Simulation summary

- MgTaPd6 (P4/mmm): r2SCAN+rVV10 mean density of states in a window of roughly ±0.4 eV centred on E_F 0.489 states/eV per atom
- Ga3In3Se4Te2 (Cm), isolated sheet, 2 layers thick: HSE06@PBE theoretical direct gap E_g,dir 1.710 eV
- Cu2La3Zn7 (C2/m), Pd_Cu, 1/6 substitution: r²SCAN (remark: doubtful: it includes the strain energy of another functional's geometry) substitution energy -1.01 eV
- ordered ScHf0.5Zr0.5IrCo (P-4m2): r²SCAN (remark: doubtful: it includes the strain energy of another functional's geometry) ΔE_mix vs. F-43m ScHfIrCo and F-43m ScZrIrCo 100.3 meV per atom
- InGa2P2Sb (Imm2), Si substituting for P (next to 4 Ga), 1 in 10: GGA-PBEsol substitution energy 0.87 eV
- Cs2O7U2 (C2/m), neutral O_i, 33-atom host supercell: GGA-PBEsol theoretical largest gap near E_F 1.511 eV, theoretical E_LUMO − E_HOMO 1.511 eV
- AgAuSb(110) surface (F-43m), thickness t = 13.6 Å: r2SCAN+SOC mean density of states in a window of roughly ±0.2 eV centred on E_F 0.377 states/eV per atom
- SnGeO4 (I41md): r²SCAN V/N 10.7 Å3/atom